Formula  Case  Theory  Remark  Transition level above valence band of bixbyite In2O3 (+3/+2) [eV]  Transition level above valence band of bixbyite In2O3 (+2/+1) [eV]
near-interface O vacancy with N incorporated in an amorphous Al2O3/bixbyite In2O3(001) stack  z = 1.9 Å into amorphous Al2O3, with z = 0 at interface 1  HISS  one site in one model; the same calculation in HSE06 missed its lab check  1.53  2.34